First-principles data

amorphous SiO2 with 4.1 OH per nm², band of the rock of CH3 bonded to N (mixed with the antisymmetric deformation of CH3 bonded to N; Si-N stretch of N bonded to two C and Si; the highest in wavenumber of 4 such; one mode per cell) at the reacting site after the step O-H* + SiMe2(NMe2)2 → O-SiMe(NMe2)2* + CH4, 1.5 nm² cell by r2SCAN+rVV10 (remark: one small patch, and a learned potential made the glass; the product may have lower forms) -> fraction of the band's vibrational character from the assigned motion 48 %
(2×2)-O/Ru(0001), 0.25 ML in hcp hollow sites, band of the skeletal bend at CH bonded to two C and Pt (mixed with the symmetric Pt-C stretch of CH3 bonded to Pt; the higher in wavenumber of 2 such; one mode per cell) at the reacting site after the step Pt(MeCp)Me3 → Pt(MeCp)Me2* + Me*, 1.0 nm² per periodic cell by r2SCAN+rVV10 (remark: the product may have lower forms) -> fraction of the band's vibrational character from the assigned motion 62 %
bare Cu2O(111), band of the Hf-Cl stretch of Cl bonded to Hf (mixed with the Cu-O stretch of O bonded to three Cu and Hf; one mode per cell) at the reacting site after the step HfCl4 → HfCl3* + Cl*, 1.2 nm² per periodic cell by r2SCAN+rVV10 (remark: another termination may be more stable; the product may have lower forms; less sure, as it couples to atoms that were held) -> fraction of the band's vibrational character from the assigned motion 73 %
H-saturated Si(100)-2×1 (two H per dimer, one on each Si), band of the rock of CH3 bonded to C (mixed with the skeletal bend at Mo bonded to three N and Si; skeletal bend at C bonded to three C and N; the 4th highest in wavenumber of 5 such; one mode per cell) at the reacting site after the step Si-H* + Mo(NtBu)2(NMe2)2 → Si-Mo(NtBu)2(NMe2)* + HNMe2, 1.2 nm² per periodic cell by r2SCAN+rVV10 (remark: the product may have lower forms) -> fraction of the band's vibrational character from the assigned motion 27 %
hydroxylated (0001) surface of α-Al2O3 at a bridging OH coverage of 15.3 nm⁻², band of the Al-O stretch of OH bonded to two Al and Hf (mixed with the Hf-O stretch of OH bonded to Hf; one mode per cell) at the reacting site after the step O-HfCl3* + H2O → O-HfCl2(OH)* + HCl (earlier: HfCl4 binds at O-H and loses Cl as HCl), 1.4 nm² per periodic cell by r2SCAN+rVV10 (remark: the product may have lower forms; less sure, as it couples to atoms that were held) -> fraction of the band's vibrational character from the assigned motion 49 %
pristine Mo(110) slab, band of the umbrella of CH3 bonded to N (mixed with the antisymmetric deformation of CH3 bonded to Mo and Si; 2 modes per cell) at the reacting site after the step SiMe3(NMe2) → SiMe3* + NMe2*, 1.1 nm² per periodic cell by r2SCAN+rVV10 (remark: the product may have lower forms) -> fraction of the band's vibrational character from the assigned motion 70 %
Ir(111)-(2×2)-O (fcc hollow, 1/4 ML), band of the scissor of CH2 bonded to C and Ir (one mode per cell) at the reacting site after the step Ru(EtCp)2 → C14H17Ru* + H* (Ru(EtCp)2 dissociates at a C-H bond of an ethyl's CH3), 1.0 nm² per periodic cell by r2SCAN+rVV10 (remark: the product may have lower forms) -> fraction of the band's vibrational character from the assigned motion 74 %
pristine Al(111) slab, band of the skeletal bend at N bonded to two Al and two C (mixed with the symmetric Al-N stretch of N bonded to two Al and two C; one mode per cell) at the reacting site before the step SiMe3* → SiMe2* + Me* (earlier: SiMe3(NMe2) dissociates at its bond to NMe2), 1.1 nm² per periodic cell by r2SCAN+rVV10 -> fraction of the band's vibrational character from the assigned motion 29 %
hydroxylated bixbyite Y2O3(111), with 3.1 bridging OH per nm², band of the rock of CH3 bonded to Si (mixed with the antisymmetric Si-C stretch of CH3 bonded to Si; the 2nd highest in wavenumber of 3 such; 2 modes per cell) at the reacting site after the step O-H* + SiMe3(NMe2) → O-SiMe3* + HNMe2, 1.9 nm² cell by r2SCAN+rVV10 (remark: the product may have lower forms) -> fraction of the band's vibrational character from the assigned motion 65 %
β-Si3N4(0001) with NH2 and NH coverages of 6.0 and 6.0 nm⁻², band of the Si-N stretch of NH2 bonded to Si (mixed with the motion of the slab's own bonds; the higher in wavenumber of 2 such; 2 modes per cell) at the reacting site before the step N-H* + N-Hf(NH2)3* → (N)2Hf(NH2)2* + NH3 (earlier: HfCl4 binds at N-H and loses Cl as HCl, then NH3 replaces the grafted group's Cl with NH2, releasing HCl (three times)), 1.5 nm² per periodic cell by r2SCAN+rVV10 (remark: less sure, as it couples to atoms that were held) -> fraction of the band's vibrational character from the assigned motion 57 %